Calculated properties

compound & system & theory & remark & result \\
\hline
Mo(PhMe)2 adsorbed on Mo(110) precovered with 9.1 O per nm² & cell cross-section 1.75 nm^2 & RPBE//rev-vdW-DF2 & the same calculation in rev-vdW-DF2 missed its lab check on clean surfaces; includes a transfer of charge that depends on the cell, and is probably overstated & adsorption energy (negative values indicate binding) -0.43 eV \\
hydroxylated α-Al2O3(0001), with 15.3 bridging OH per nm² & band of the rock of CH2 bonded to C and Ru (mixed with the twist of CH2 bonded to C and Ru; the 2nd highest in wavenumber of 3 such; one mode per cell) at the reacting site after the step Ru(dmbd)(CO)3 → Ru(dmbd)(CO)2* + CO (dmbd = 2,3-dimethylbutadiene), 1.4 nm² cell & rev-vdW-DF2 & not checked against measurements; the product may have lower forms & I_IR per cell (E ⊥ surface) 0.0 km/mol \\